tetragonal Cd2GaLiSe4 [I-4, No. 82] / GGA-PBEsol (remark: without LO-TO splitting) / highest Γ-point phonon frequency: 362 cm-1